Calculated properties

r2SCAN on HSE06 geometries predicts that B on Si's site next to interstitial Co in diamond cubic Si in Fd-3m (charge 0, spin 1, about C3v symmetry, nucleus: Si with 1 B at 2.09 Å and 3 Si at 2.39 Å, 4.26 Å from the atom with the most spin) (remark: the isotropic part lacks core polarization) has an isotropic part of the ²⁹Si hyperfine tensor of 4.37 MHz and a silicon-29 dipolar hyperfine coupling constant (A∥ − A_iso)/2 of -0.21 MHz.